Calculated properties

rev-vdW-DF2 gives the band of the rock of CH3 bonded to Si (mixed with the wag of SiH2 bonded to C and Si; 2 modes per cell) at the reacting site after the step SiH3CH3(g) → SiH2CH3* + H* (at an adatom and the nearest rest atom (bare Si and bare Si)) on clean Si(111)-2×2 with adatoms (simulation cell of 1.5 nm²) (remark: the product may have lower forms) a harmonic vibrational frequency (intensity-weighted average) of 847 cm⁻¹.